Calculated properties

We ran hybrid DFT (HSE06) on an O vacancy near the interface of SiO2 on Si(001) (model 3) (0.9 Å into the Si from interface 1, total charge 0, reaction: Si-Si + H2O → Si-OH + H-Si) (remark: one path at one site in one model; the bonds that change differ from those named; the reactants have a lower arrangement; not checked against measurements) and found that its forward barrier is 0.32 eV and its reaction energy (final less initial state) is -1.09 eV.
We ran hybrid DFT (HSE06) on an ordinary Si–O bond near the interface between the SiO2 film and Si0.75Ge0.25(001) strained to match Si (0.6 Å into the Si0.75Ge0.25 from interface 1, total charge 0, reaction: Si-O + HF → Si-F + H-O) (remark: one path at one site in one model; not checked against measurements) and found that its forward barrier is 1.02 eV, its reverse barrier is 0.41 eV and its reaction energy (final less initial state) is 0.61 eV.
We ran DFT (r2SCAN) on an N vacancy near the interface of SiO2 deposited on the polar faces of Al0.25Ga0.75N (5.9 Å into the Al0.25Ga0.75N from interface 2, the N face, (000-1), of Al0.25Ga0.75N against SiO2, total charge +1, reaction: the N vacancy + H2 → 2 H on its cations) (remark: one path at one site in one model; the H2 is bound to the site; the start was held apart, and is no minimum; a doubtful saddle; no saddle lies above both ends; not checked against measurements) and found that its forward barrier is 0.00 eV.
When the Si DB (back-bond neighbors: 1 Ge, 1 O, 1 Si) near the SiO2/strained Si0.5Ge0.5(001) interface (in-plane lattice constant of Si) (0.7 Å into the Si0.5Ge0.5 from interface 2, total charge 0, reaction: Si-H + HF → Si-F + H2) is calculated with HISS (remark: one path at one site in one model; not checked against measurements), the forward barrier is 1.43 eV.
When an O vacancy near the interface of Al2SiO5 on GaN(0001) (0.8 Å into the amorphous Al2SiO5 from interface 1, the Ga face, (0001), of GaN against Al2SiO5, total charge 0, reaction: the O vacancy + H2 → 2 H on its cations) is calculated with RPBE (remark: one path at one site in one model; the reactants have a lower arrangement; not checked against measurements), the forward barrier is 0.53 eV and the reaction energy (final less initial state) is -0.69 eV.
When a regular Hf–O bond near the HfO2/Si(001) interface (1.7 Å into the amorphous HfO2 from interface 1, the upper (001) face of Si against HfO2, total charge 0, reaction: Hf-O + NH3 → Hf-NH2 + H-O) is calculated with RPBE (remark: one path at one site in one model; the bonds that change differ from those named; not checked against measurements), the forward barrier is 1.61 eV, the reverse barrier is 0.48 eV and the reaction energy (final less initial state) is 1.13 eV.
We ran RPBE on an N dangling bond (backed by three Ga) near the interface of SiO2 on the polar faces of GaN (0.9 Å into the GaN from interface 2, the N face, (000-1), of GaN against SiO2, total charge 0, reaction: N-H → bare N + H on a nearby anion) (remark: one path at one site in one model; not checked against measurements) and found that its forward barrier is 1.02 eV.